| Formula | Case | Method | Remark | Result |
|---|---|---|---|---|
| gas-phase dissociative ionization e⁻ + MnMe → Mn⁺ + CH3 + 2 e⁻ | - | CCSD(T)//ωB97X-D3(BJ) | not checked against measurements; a ground state's spin is unsure | thermodynamic threshold (T = 0 K) 8.73 eV |
| tetragonal (P42/nmc) HfO2 with Al on 12.5% of the cation sites, Ti on 6.25% of the cation sites and compensating vacancies on 3.12% of the O sites | stress-free, one quasi-random Hf26Al4Ti2O62 cell | r²SCAN+rVV10 | the tetragonal cell is distorted, and is tetragonal only on average | effective coordination of Al atoms 4.6; average bond distance of Al to its bonded neighbors 1.828 angstrom; effective coordination of Hf atoms 6.5; average bond distance of Hf to its bonded neighbors 2.123 angstrom; effective coordination of Ti atoms 4.8; average bond distance of Ti to its bonded neighbors 1.927 angstrom |